Simulation summary

formula & symmetry & case & theory & remark & result \\
\hline
RuAu & P4/nmm & - & DFT (PBEsol) & - & density 16.23 g/cm³; mean distance to the nearest neighbour 2.647 Å; lattice constant a 2.761 Å; lattice constant c 7.998 Å; mean distance from the Ru site to its 13 nearest neighbours 2.793 Å \\
TiMo$_2$Pt & F$\bar{4}$3m & - & MACE-MPA-0 (machine-learned potential) & - & shear modulus (Hill average) 37.15 GPa; Young's modulus (Hill average) 105.8 GPa; elastic constant C11 259.5 GPa; elastic constant C12 221.0 GPa; elastic constant C44 57.55 GPa; Poisson's ratio (Hill average) 0.425 \\
Ca$_4$SnTe$_5$ & I4/mmm & - & HSE06 hybrid DFT & - & calculated band gap 1.04 eV \\
RaAuSF & P4/nmm & - & r2SCAN meta-GGA & - & volume 22.2 Å³ per atom \\
CsAgMgTe$_2$ & I$\bar{4}$m2 & uniaxially strained by +3% along [100], zero transverse strain & r2SCAN meta-GGA & - & energy relative to the unstrained cell 4.497 meV/atom; uniaxial stress, positive in tension 1.381 GPa \\
BaCdBiH & P3m1 & - & LAK & - & calculated smallest direct gap 0.603 eV \\
GeCdZn$_5$Se$_7$ & R3m & - & DFT-LDA & doubtful: it includes the strain energy of another functional's geometry & energy of formation -0.50 eV per atom \\
In$_3$Al$_2$P$_2$As$_3$ & R3m & -0.5% equibiaxial strain in (0001) & GFN1-xTB (tight binding) & - & energy relative to the unstrained cell 0.405 meV/atom; mean in-plane stress, positive in tension -0.527 GPa \\